Computed values

tetragonal BeTa2SiO8 (I-4m2, #119) was studied in HSE, where its theoretical electronic band gap equals 4.72 eV.
cubic gadolinium yttrium oxide Gd3YO6 (Ia-3, #206) was studied in r²SCAN, where its maximum local magnetic moment equals 6.85 μ_B, its saturation magnetization equals 0.00 T and its energy gain of the FM state over the most stable alternative spin configuration equals -4 meV per magnetic atom.
cubic zinc cobalt oxide ZnCo2O4 (Fd-3m, #227) was studied in r2SCAN+U, where its volume per atom equals 9.4 Å³ per atom.
the hexagonal Os-Be compound OsBe(21-31) surface (P-6m2, #187) was studied in r²SCAN, where its surface energy per unit area equals 2.57 J m⁻².
2H-NbSe2 (P6_3/mmc, #194) was studied in r²SCAN, where its width of the spectral range with hyperbolic behavior equals 0.00 eV, its metric chroma (C*) equals 7, its lightness in CIE L*a*b* colour space equals 64, its a* equals -2, its b* equals -7 and its flat-surface solar absorptance equals 67 %.
tetragonal CsN3 (temperature: 600, bands: hse06, carriers: holes, doping: 19) was studied in perturbation theory (r2SCAN), where its ε∞ (AMSET input) equals 2.5.
Within a learned potential, Reuss's bound at 300 K, on a structure that the potential relaxed and DFT didn't, orthorhombic zinc cobalt manganese nitride Zn2CoMn9N12 (Fmmm, #69) is found to have a Reuss-averaged bulk modulus BR at room temperature (ML potential) of 191.1 GPa.
Within r²SCAN, orthorhombic NiSi3P4 (Pmc2_1, #26) is found to have a net spin moment of 0.00 μ_B/atom.
Within GGA-PBEsol, cubic Zr-Pt-Sn compound ZrPtSn (F-43m, #216) is found to have a bulk modulus K of 148 GPa.
rhombohedral potassium mercury nickel oxide K2Hg3NiO6 (R-3, #148) (temperature: 600, bands: hse06, carriers: electrons, doping: 19) was studied in strained cells' levels (r2SCAN, without spin-orbit coupling), where its CBM deformation potential E_def equals 1.5 eV.
Within r²SCAN, the tetragonal Fe-Ni-Be compound FeNiBe2(103) surface (P4/mmm, #123) is found to have a surface energy per unit area of 2.67 J m⁻².
BiAsTe2S (R3m) was studied in HSE06 with spin-orbit coupling, where its linear-in-k spin-splitting parameter of the conduction band edge from HSE06 equals 3.36 eV Å, its overall single-axis fraction of the CBM spin texture (HSE06) equals 50 %, its difference between the minimum direct gap and the fundamental gap (HSE06+SOC) equals 0.00 eV, its overall single-axis fraction of the VBM spin texture (HSE06) equals 50 %, its HSE06 VBM valley splitting equals 0.000 meV and its relative weight of the Rashba component in the HSE06 conduction-band-edge spin texture equals 100 %.
cubic neodymium thorium boride Nd7ThB48 (Pm-3m, #221) was studied in r²SCAN (remark: 4f moments left out), where its net spin moment equals 0.00 μ_B/atom.
Tl6Ti2O6S (P21/m) was studied in G0W0 with spin-orbit coupling, where its theoretical electronic band gap equals 2.10 eV.
the orthorhombic HBr(010) surface (Pnma, #62) was studied in r2SCAN+D4, where its VBM depth below vacuum equals 7.69 eV.
monoclinic Cd4AsP3 (P2_1, #4) was studied in r2SCAN+rVV10, where its net spin moment equals 0.00 μ_B/atom.